DFT results

Crystal  Space group  Case  Method  Remark  Result
monoclinic HfO2  P2_1/c  Zr–N complex (Zr_Hf–N_O), charge +2, spin 1/2, on the O site with 3 Hf at a mean 2.08 Å, about C1 symmetry, nucleus: O with 3 Hf at 2.05 to 2.11 Å, 2.69 Å from the atom with the most spin  HSE06  -  oxygen-17 hyperfine interaction tensor eigenvalue closest to zero -4.08 MHz; oxygen-17 hyperfine interaction tensor eigenvalue with the middle absolute value -4.15 MHz; ¹⁷O principal hyperfine coupling constant (largest in magnitude) -19.0 MHz; core correction A1c to the ¹⁷O Fermi-contact hyperfine coupling 3.90 MHz
bare Si(001)-(2×1) surface, biaxial strain +3.0%  -  neutral Ga atom on Si's site, 2.51 nm² surface cell  rev-vdW-DF2//r2SCAN+rVV10  r2SCAN+rVV10 missed its lab check; a bare dimer is flat rather than buckled in some state; a structure isn't fully relaxed; its electronic state is in doubt; on this stretched face a flat dimer may be lower; the reference has a trapped carrier, so it depends on that one's depth  energy of the atom in the second layer relative to the ninth layer -0.61 eV; segregation energy from layer 9 to layer 6, negative if favorable -0.01 eV
amorphous In-Ga-Zn oxide (In:Ga:Zn = 1:2:1)  -  O atom (bonded to 2 Ga and 1 Zn; to 1 In, 2 Ga and 1 Zn without the defect; 2.76 Å from the defect) at interstitial H (charge -1; as a hydroxyl; nearest metals Ga at 2.4 Å, Ga at 2.4 Å, In at 2.8 Å, Ga at 2.9 Å and Ga at 3.0 Å)  HSE06 on r2SCAN geometries  such values missed their lab check; a learned potential made the glass; it may ionize in a larger cell; metals trap two of the electrons, and in HSE06 such forms are almost never as stable as charge +1; includes a lasting rearrangement of the glass  nuclear quadrupole coupling constant C_Q of ¹⁷O 5.29 MHz
HfZrO4  Pc  N on O's site next to Sc on Hf's site, polar orthorhombic phase, Hf and Zr in alternate (001) planes, charge +2, at a 3-fold site of O, C1 symmetry, atom: the defect's N, with 2 O, 1 Sc and 1 Hf as neighbours  r2SCAN  -  Einstein frequency along the stiffest axis (all other atoms fixed) 790 1/cm; middle principal Einstein frequency of the atom with the rest of the lattice held fixed 563 1/cm; Einstein wavenumber along the softest principal axis (all other atoms fixed) 539 1/cm
bare Mo(110)  -  O atom (in Cl3OW; bonded to W, and to Mo of the surface) of reacted WOCl4 (split into Cl3OW (on Mo) and Cl (on Mo)), coverage 0.89 per nm²  PBEsol ΔSCF on r2SCAN+rVV10 geometries  not checked against measurements; other products may be lower  BE(O 1s) + Φ(adsorbate-free surface) − BE(O 1s, O bonded to W in WOCl4 gas) -3.71 eV
amorphous gallium zinc oxide with an atomic Ga:Zn ratio of 1:1  -  O atom (bonded to 2 Ga and 1 Zn; 1.71 Å from the defect) at interstitial H (charge +1; as a hydroxyl; nearest metals Zn at 2.3 Å, Ga at 2.6 Å, Ga at 2.6 Å, Zn at 2.6 Å and Zn at 2.7 Å)  LAK on r2SCAN geometries  such values missed their lab check; a learned potential made the glass  nuclear quadrupole coupling constant C_Q of ¹⁷O 4.44 MHz
amorphous SiO2 with 4.1 OH/nm²  -  reaction O-SiHCl2* + H2O → O-SiHCl(OH)* + HCl (co-reactant's ligand exchange; following O-H* + SiHCl3 → O-SiHCl2* + HCl; the grafted Si is bonded to one O of the surface), 1.45 nm² surface cell  RPBE//r2SCAN+rVV10  r2SCAN+rVV10 missed its lab check on barriers; one patch of a glass that a learned potential made  energy barrier from a local minimum to a saddle point, largest along the path 0.79 eV; ΔETS with reactants at infinite separation as reference 0.64 eV; Ea,rev (largest minimum-to-saddle rise) 0.92 eV
anatase TiO2  I41/amd  Al on Ti's site next to N on O's site, charge +4, C1 symmetry, atom: the defect's Al, with 5 O as neighbours  r2SCAN  the structure may be metastable in r2SCAN  Einstein frequency along the stiffest axis (all other atoms fixed) 570 1/cm; middle principal Einstein frequency of the atom with the rest of the lattice held fixed 473 1/cm; Einstein wavenumber along the softest principal axis (all other atoms fixed) 434 1/cm
wurtzite BeO  P6_3mc  migration of the Ni_Be–V_Be pair, path: the lowest for long-range travel within one plane, charge -2  r2SCAN  not checked against measurements  diffusion barrier 1.81 eV
Si(111), with one H on each top Si atom, after 7.8 exchanges per nm² of H for Br  -  one impact of a neutral 25 eV Ar atom, incident along the normal, aimed at a point 0.1 Å from the highest Si atom, on a line that passes 0.10 Å from Br 2.2 Å above the top and 0.10 Å from Si at the top, slab at 0 K, depths below the host's highest atom, negative above it  r2SCAN molecular dynamics  one trajectory, not a mean  projectile KE after 48.1 fs 4.70 eV
amorphous gallium zinc oxide with an atomic Ga:Zn ratio of 2:1  -  O atom (bonded to 2 Ga and 1 Zn; 2.34 Å from the defect) at an O vacancy (charge +2; the missing O was bonded to 3 Ga; nearest metals Ga at 2.1 Å, Ga at 2.1 Å, Ga at 2.6 Å, Ga at 2.8 Å and Zn at 2.9 Å)  HSE06 on r2SCAN geometries  such values missed their lab check; a learned potential made the glass  nuclear quadrupole coupling constant C_Q of ¹⁷O 5.82 MHz
a-As2Se3  -  one triplet O2 molecule, site of lowest insertion energy in one supercell, nearest atom of the unperturbed glass 3.28 Å from its center, tightest contact O–Se 3.31 Å, thermal motion neglected  r2SCAN+rVV10  a learned potential made the glass; the search can miss sites where the gas takes an electron or reacts  QTAIM charge of the molecule -0.06 e; ratio of the molecule's spin magnetic moment to its gas-phase value 0.98; intramolecular bond length 1.227 angstrom; maximum displacement d_max of any glass atom 0.25 angstrom; strain energy stored in the glass 0.02 eV
amorphous indium zinc oxide with an atomic In:Zn ratio of 1:2  -  O atom (bonded to 1 In and 3 Zn; 3.54 Å from the defect) at an O vacancy (charge +2; the missing O was bonded to 4 Zn; nearest metals Zn at 2.0 Å, Zn at 2.1 Å, Zn at 2.3 Å, Zn at 2.5 Å and Zn at 3.5 Å)  r2SCAN  not checked against measurements; a learned potential made the glass; includes a lasting rearrangement of the glass; without the cell's charged background, about 0.2 eV higher per unit of positive charge; with the core hole its sign may differ  O 1s binding energy shift in the initial-state approximation, relative to the O mean in the pristine film 0.17 eV; initial-state ΔBE(O 1s) vs. the same atom without the defect -0.04 eV
Ru on the Al site at the coincidence interface between NiAl(110) and Ta-terminated TaN(0001) in the WC structure  -  on the most strongly compressed Al site, 1.51 nm²/solute, 13:20 matched surface cells, rotated 16.1°, TaN strained by 1.5%/-0.6%  r2SCAN  not checked against measurements; an idealized interface, with no sites tried inside the TaN  E_seg vs. substitutional solute in bulk NiAl (E_seg < 0: segregation favored) -0.49 eV
rutile SnO2  P4_2/mnm  Sn-site Pt (Pt_Sn), net spin moment: 1 μB for charge +1, 0 μB for charge 0  r2SCAN  such barriers missed their lab check, and real ones can be far lower  classical barrier for electron capture at charge state +1 (configuration-coordinate diagram) 0.25 eV; Marcus-theory energy barrier to electron capture, initial charge +1 0.31 eV; ΔEb for hole capture, q = 0 (classical, from potential energy curves along the configuration coordinate) 0.03 eV; activation barrier for capture of a hole at charge 0, Marcus model 0.03 eV
clean NiAl(110)  -  ordered monolayer of the phosphonic acid C10H6F17O3P (R-PO(OH)2 → RPO3* + H2, R = 1H,1H,2H,2H-perfluorodecyl), 2-molecule cell, 3.46 molecules/nm²  rev-vdW-DF2  this kind of calculation missed its lab check; such changes were mostly too negative  coating-induced work function change 0.18 eV
hexagonal La2O3  P-3m1  La-site Mn (Mn_La), charge +1, spin 3/2, about Cs symmetry, nucleus: La with 7 O at 2.32 to 2.71 Å, 3.36 Å from the atom with the most spin, mean of 3 alike  PBEsol on HSE06 geometries  hardly checked against measurements for such a metal; this charge is never the stable one; the isotropic part lacks core polarization  isotropic hyperfine constant a_iso of ¹³⁹La 18.4 MHz; anisotropic ¹³⁹La hyperfine coupling constant b (A∥ = a + 2b) 1.86 MHz
MoOCl4* + SiCl3* → MoOCl3* + SiCl4* on Mo5Si3(110) (Si termination)  -  -  harmonic transition-state theory on RPBE//rev-vdW-DF2  a bond is so stretched that an adsorbate may be little more than its pieces; the barrier may be too low, as DFT didn't follow the whole path; a much lower path may exist  base-10 logarithm of the per-site reverse rate constant in s⁻¹ at 300 °C and unit coverages -5.9
gas-phase protolysis MoHCp(CO)3 + CH3OH → MoH(CH3O)(CO)3 + CpH  -  -  PW6B95-D3(BJ)//ωB97X-D3(BJ) (ωB97X-V for some structures)  the same calculation in ωB97M-V missed its lab check on activation energies; the saddle lies below the separated products  enthalpic barrier at 298 K from infinitely separated reactants along the singlet reaction path 152.4 kJ/mol
[Nb(O2)3(H2O)2]⁻ dissolved in water  -  roughly dodecahedral, singlet, ligand bound by 6 O; ligand, in any protonation state: peroxide  B3LYP-D4/C-PCM with no outer waters  -  minimum bond distance r(Nb–O_lig) 1.983 angstrom; longest niobium–oxygen bond length to the ligand 2.006 angstrom; shortest Nb–OH2 bond length 2.247 angstrom; d_max(Nb–OH2) 2.371 angstrom
non-crystalline Al2O3 with F, in reconstructed form  -  one impact of a neutral 25 eV Ar atom, perpendicular incidence, path 1.32 Å from F lying 0.7 Å above the top and 1.45 Å from Al lying 0.5 Å below the top, slab temperature 0 K, at the time of largest force on the projectile  r2SCAN  not checked against measurements; one trajectory, not a mean; a learned potential made the glass  potential energy change ΔE_pot from the resting slab and far-off projectile 7.97 eV
loss of one O atom from adsorbed RuO4 to the Ru(10-15) surface, leaving RuO3* and O*, at a silicon precoverage of 5.9 atoms per nm²  -  surface cell area 1.35 nm²  rev-vdW-DF2  this method missed its lab check on clean surfaces' barriers; the barrier may be far too high, as the top wasn't joined to the reactant; no saddle, as the path falls straight to the products  forward barrier on the proposed reaction coordinate, measured from the adsorbed reactant 0.43 eV; highest energy on the proposed pathway, relative to the vapor-phase reactant -6.19 eV
Ta2N  P-31m  Ar interstitial migration  r2SCAN+rVV10 on rescaled r2SCAN geometries  not checked against measurements; the lowest interstitial has a host atom off its site, which may take a high barrier to reach; in the undisturbed crystal it would dissolve less, bind to vacancies more strongly and perhaps move faster; the small cell strains the saddle, raising its energy  activation barrier for 3D migration neglecting zero-point vibrational energy 1.42 eV; energy barrier to diffusion in 3D with zero-point vibrational energy from r2SCAN 1.42 eV
c-BN  -  C interstitial (C_i), charge state -1, 1 unpaired electron, free-carrier scattering neglected, defect concentration 1 × 10²⁰ cm⁻³  PBEsol (partly with r2SCAN force constants) + T-matrix and Boltzmann transport  the same calculation in r2SCAN missed its lab check on dopants that give free carriers; the defect's scattering is probably a little low; leaves out scattering by the defect's spin or reorientation; from a small supercell, whose images affect the defect strongly  phonon thermal conductivity at room temperature including only the defect's force-constant perturbation and not its mass 395 W m⁻¹ K⁻¹